DFT results

compound	space group	theory	Rashba parameter at the conduction band minimum (HSE06) [eV Å]	overall proportion of CBM spin polarization along one axis from HSE06 [%]	HSE06+SOC band gap indirectness (E_dir − Eg) [eV]	overall weight of one spin axis in the VB-edge spin texture with the HSE06 hybrid functional [%]	valley splitting Δv of the valence band edge at the HSE06 level [meV]
Bi1 La1 Te3	R3m	HSE06 with spin-orbit coupling	4.05	50	0.00	50	0.000
La1 Sb3 Te6	R3m	HSE06 with spin-orbit coupling	4.06	50	0.00	50	0.000